| Compound | Space group | Case | Method | Remark | Result |
|---|---|---|---|---|---|
| Mn5Co | Amm2 | - | MEAM (force field) | - | Hill shear modulus 39.65 GPa; Young's modulus E in the Hill approximation 109.2 GPa; Poisson's ratio ν<sub>H</sub> in the Hill approximation 0.377; v<sub>L</sub> (polycrystal) 5.124 km/s; transverse acoustic velocity v<sub>T</sub> in polycrystalline form 2.279 km/s; θ<sub>D</sub> from elastic constants 333.6 K |
| intermetallic TiAgZn<sub>2</sub> | Fm-3m, #225 | - | MACE-MPA-0 (machine-learned potential) | - | Hill shear modulus 56.19 GPa; Young's modulus E in the Hill approximation 141.8 GPa; elastic stiffness c11 141.8 GPa; elastic stiffness c12 77.86 GPa; elastic stiffness c44 81.92 GPa; Poisson's ratio ν<sub>H</sub> in the Hill approximation 0.262 |
| molybdenum cobalt gallium sulfide Mo<sub>4</sub>CoGaS<sub>8</sub> | F-43m, #216 | - | MACE-MPA-0 (machine-learned potential) | - | Hill shear modulus 47.44 GPa; Young's modulus E in the Hill approximation 128.1 GPa; elastic stiffness c11 194.9 GPa; elastic stiffness c12 116.2 GPa; elastic stiffness c44 53.74 GPa; Poisson's ratio ν<sub>H</sub> in the Hill approximation 0.350 |
| sodium cobalt tin selenide Na<sub>2</sub>CoSnSe<sub>4</sub> | I-4, #82 | - | MACE-MPA-0 (machine-learned potential) | doubtful: it relaxed to a cell whose proportions differ from the given one's by over 8% | Hill shear modulus 6.22 GPa; Young's modulus E in the Hill approximation 17.19 GPa; elastic stiffness c11 44.17 GPa; elastic stiffness c12 25.25 GPa; elastic stiffness c13 25.26 GPa; elastic stiffness c33 21.59 GPa |
| intermetallic Au<sub>3</sub>Cu<sub>2</sub> | R-3m, #166 | - | PET-OMAD-S (machine-learned potential) | - | Hill shear modulus 30.48 GPa; Young's modulus E in the Hill approximation 85.94 GPa; elastic stiffness c11 220.7 GPa; elastic stiffness c12 153.4 GPa; elastic stiffness c13 121.0 GPa; elastic stiffness c33 204.7 GPa |
| Zn<sub>2</sub>Ge<sub>2</sub>PAs<sub>3</sub> | C2, #5 | - | SevenNet-l3i5 (machine-learned potential) | - | Hill shear modulus 23.90 GPa; Young's modulus E in the Hill approximation 63.93 GPa; Poisson's ratio ν<sub>H</sub> in the Hill approximation 0.337; v<sub>L</sub> (polycrystal) 4.477 km/s; transverse acoustic velocity v<sub>T</sub> in polycrystalline form 2.219 km/s; θ<sub>D</sub> from elastic constants 261.7 K |
| C<sub>8</sub>H<sub>9</sub>N<sub>3</sub>O<sub>2</sub>Se<sub>2</sub> | P-1, #2 | - | LDA | - | Hill shear modulus 7.77 GPa; Young's modulus E in the Hill approximation 20.40 GPa; Poisson's ratio ν<sub>H</sub> in the Hill approximation 0.312 |
| ThSeF<sub>2</sub> | Pmmn, #59 | on the lattice of ThSF2 | SevenNet-l3i5 (machine-learned potential) | - | Hill shear modulus 43.13 GPa; Young's modulus E in the Hill approximation 117.4 GPa; Poisson's ratio ν<sub>H</sub> in the Hill approximation 0.361; v<sub>L</sub> (polycrystal) 4.739 km/s; transverse acoustic velocity v<sub>T</sub> in polycrystalline form 2.211 km/s; θ<sub>D</sub> from elastic constants 291.6 K |